Simulation summary

| compound | symmetry | system | method | remark | result |
|---|---|---|---|---|---|
| ordered Hf<sub>0.5</sub>Zr<sub>0.5</sub>O<sub>2</sub> | #7 | tantalum–strontium defect pair (Ta<sub>Hf</sub>–Sr<sub>Hf</sub>), polar orthorhombic phase, Hf and Zr in alternate (001) planes, charge -2, spin 1/2, about C1 symmetry, nucleus: Ta with 7 O at 2.02 to 2.33 Å, part of the defect and with the most spin | DD-PBE0 on HSE06 geometries | - | net spin on the atom (in its Voronoi cell) 0.673 electrons |
| m-zirconia | - | silicon–magnesium defect pair (Si<sub>Zr</sub>–Mg<sub>Zr</sub>), charge -1, spin 1/2, about C1 symmetry, nucleus: O with 3 Zr at 2.06 to 2.18 Å, 2.51 Å from the atom with the most spin | r²SCAN on HSE06 geometries | this charge is never the stable one; the sign means little, as η is near 1 | quadrupole coupling eQVzz/h of ¹⁷O -1.35 MHz |
| β-gallium oxide | - | vacancy–fluorine defect pair (V<sub>Ga</sub>–F<sub>O</sub>), mean bond lengths 1.84 Å to the 4 O neighbours of the Ga site and 1.91 Å to the 3 Ga neighbours of the O site, net magnetization 1 μB at charge -1 and 0 μB at charge -2, metastable configuration of charge -1 | HISS | the host also self-traps holes; such barriers missed their lab check, and real ones can be far lower | Marcus capture barrier (hole capture at charge -2) 0.08 eV |
| amorphous In-Ga-Zn oxide (In:Ga:Zn = 3:2:1) | - | O atom (bonded to 1 In and 2 Ga; 2.27 Å from the defect) at interstitial H (charge +1; as a hydroxyl; nearest metals Ga at 2.4 Å, Zn at 2.5 Å, Ga at 2.8 Å, Zn at 2.9 Å and Ga at 3.1 Å) | LAK on r²SCAN geometries | such values missed their lab check; a learned potential made the glass | quadrupole coupling C_Q of ¹⁷O 4.22 MHz |